Simulation summary

crystal & symmetry & case & experiment & theory & remark & result \\
\hline
CsCl-type thallium(I) iodide & - & - & density = 7.45 g/cm³ (cubic, calculated from crystal structure), a = 4.2 Å (CsCl type, 298 K) & GGA-PBE & - & density 7.038 g/cm³; mean distance to the nearest neighbour 3.703 Å; lattice constant a 4.276 Å; mean distance from the Tl site to its 8 nearest neighbours 3.703 Å \\
MgZnGe2O6 & #146 & - & - & GGA-PBEsol & - & density 5.575 g/cm³; mean distance to the nearest neighbour 1.903 Å; lattice constant a 4.969 Å; lattice constant c 13.83 Å; mean distance from the Ge site to its 6 nearest neighbours 1.912 Å \\
CuZnAs & #216 & -1% biaxial strain in the (001) plane & - & GGA-PBEsol & - & density 6.914 g/cm³; mean distance to the nearest neighbour 2.515 Å; shortest distance from As to its first shell of neighbours 2.515 Å; longest distance from As to its first shell of neighbours 2.515 Å; strain normal to the (001) plane 1.653 % \\
AuBS2 & #156 & - & - & r²SCAN & - & density 6.961 g/cm³; mean distance to the nearest neighbour 1.976 Å; lattice constant a 3.370 Å; lattice constant c 6.596 Å; mean distance from the S site to its first shell of neighbours 2.026 Å \\
HfVB2 & #26 & - & - & GGA-PBEsol & - & density 9.607 g/cm³; mean distance to the nearest neighbour 2.056 Å; lattice constant a 3.060 Å; lattice constant b 4.690 Å; lattice constant c 6.047 Å; mean distance from the V site to its 6 nearest neighbours 2.295 Å \\
Zr2Au2In & P4/mbm & - & - & GGA-PBEsol & - & density 11.41 g/cm³; mean distance to the nearest neighbour 2.787 Å; lattice constant a 7.503 Å; lattice constant c 3.573 Å; mean distance from the Au site to its 9 nearest neighbours 2.860 Å \\
MgGeO2 & #156 & - & - & GGA-PBEsol & - & density 3.776 g/cm³; mean distance to the nearest neighbour 2.010 Å; lattice constant a 3.279 Å; lattice constant c 18.27 Å; mean distance from the Ge site to its 4 nearest neighbours 2.268 Å \\
rock-salt indium arsenide & #225 & - & InAs (F-43m): density = 5.68 g/cm³ (300 K) & GGA-PBEsol & - & density 6.971 g/cm³; mean distance to the nearest neighbour 2.827 Å; lattice constant a 5.654 Å; shortest distance from In to another atom 2.827 Å \\
Ga2AlSb3 & Cc & - & - & GGA-PBE & - & density 4.913 g/cm³; mean distance to the nearest neighbour 2.688 Å; lattice constant a 7.607 Å; lattice constant b 13.18 Å; lattice constant c 7.607 Å; β of the conventional cell 109.5 ° \\
Ga2SbBi & #160 & - & - & GGA-PBEsol & - & density 6.487 g/cm³; mean distance to the nearest neighbour 2.672 Å; lattice constant a 4.396 Å; lattice constant c 21.57 Å; mean distance from the Ga site to its 4 nearest neighbours 2.694 Å \\
TiMoC & #156 & +1.2% biaxial strain in the (10-10) plane & - & GGA-PBE & doubtful: the cells may differ in a second way, such as a distortion that only some of them made, so their differences needn't come from the stated change & density 6.765 g/cm³; mean distance to the nearest neighbour 2.102 Å; shortest distance from C to its first shell of neighbours 2.099 Å; longest distance from C to its first shell of neighbours 2.135 Å; strain normal to the (10-10) plane -1.389 % \\
ordered W0.5Mo0.5O2 & #65 & - & - & GGA-PBEsol & - & density 8.711 g/cm³; mean distance to the nearest neighbour 1.963 Å; lattice constant a 6.968 Å; lattice constant b 6.992 Å; lattice constant c 2.690 Å; mean distance from the Mo site to its 6 nearest neighbours 2.019 Å \\
rock-salt rubidium chloride & - & - & density = 2.8 g/cm³ (halite type), a = 6.55 Å & r²SCAN & - & density 2.780 g/cm³; mean distance to the nearest neighbour 3.306 Å; lattice constant a 6.611 Å; mean distance from the Cl site to its 6 nearest neighbours 3.306 Å \\
ZrSSe & P-3m1 & - & - & rev-vdW-DF2 & - & density 4.710 g/cm³; mean distance to the nearest neighbour 2.608 Å; lattice constant a 3.710 Å; lattice constant c 11.96 Å; mean distance from the Zr site to its 6 nearest neighbours 2.632 Å \\
SiC7 & P-43m & +1% biaxial strain in the (001) plane & - & GGA-PBE & - & density 3.311 g/cm³; mean distance to the nearest neighbour 1.641 Å; shortest distance from Si to its first shell of neighbours 1.772 Å; longest distance from Si to its first shell of neighbours 1.772 Å; strain normal to the (001) plane -0.408 % \\
Mg3ZnO4 & Cmmm & - & - & GGA-PBEsol & - & density 4.448 g/cm³; mean distance to the nearest neighbour 2.102 Å; lattice constant a 5.971 Å; lattice constant b 8.453 Å; lattice constant c 2.992 Å; shortest distance from Zn to another atom 2.133 Å \\
InBN2 & P-6m2 & - & - & rVV10 & - & density 4.112 g/cm³; mean distance to the nearest neighbour 1.884 Å; lattice constant a 3.263 Å; lattice constant c 6.729 Å; mean distance from the In site to its 3 nearest neighbours 1.884 Å \\
Sn2STe & Pm & - & - & GGA-PBE & - & density 5.440 g/cm³; mean distance to the nearest neighbour 2.738 Å; lattice constant a 4.620 Å; lattice constant b 4.304 Å; lattice constant c 6.462 Å; β of the conventional cell 109.4 ° \\
BaAl2HfO6 & #44 & - & - & GGA-PBE & - & density 6.855 g/cm³; mean distance to the nearest neighbour 2.005 Å; lattice constant a 5.537 Å; lattice constant b 7.605 Å; lattice constant c 5.359 Å; mean distance from the Ba site to its first shell of neighbours 2.444 Å \\
PdCoGeSi & Pmn21 & - & - & GGA-PBE & - & density 7.820 g/cm³; mean distance to the nearest neighbour 2.367 Å; lattice constant a 3.332 Å; lattice constant b 5.519 Å; lattice constant c 6.145 Å; mean distance from the Co site to its 10 nearest neighbours 2.623 Å \\
Sr2HfZrO6 & #124 & - & - & GGA-PBE & - & density 6.380 g/cm³; mean distance to the nearest neighbour 2.201 Å; lattice constant a 5.799 Å; lattice constant c 8.372 Å \\
In3O4I & #123 & - & - & GGA-PBEsol & - & density 6.723 g/cm³; mean distance to the nearest neighbour 2.311 Å; lattice constant a 3.872 Å; lattice constant c 8.821 Å; mean distance from the I site to its 22 nearest neighbours 3.732 Å \\
hexagonal nickel selenide & - & - & density = 7.2 g/cm³ (hexagonal, 298 K), a = 3.661, c = 5.356 Å (NiAs type (β), 293 K, Ni-rich phase boundary, cooled from 550 °C, X-ray powder diffraction) & GGA-PBEsol & - & density 7.747 g/cm³; mean distance to the nearest neighbour 2.465 Å; lattice constant a 3.652 Å; lattice constant c 5.109 Å; mean distance from the Ni site to its 6 nearest neighbours 2.465 Å \\
TiReTe4 & #187 & - & - & rev-vdW-DF2 & - & density 7.838 g/cm³; mean distance to the nearest neighbour 2.744 Å; lattice constant a 3.681 Å; lattice constant c 13.44 Å; mean distance from the Ti site to its 6 nearest neighbours 2.776 Å \\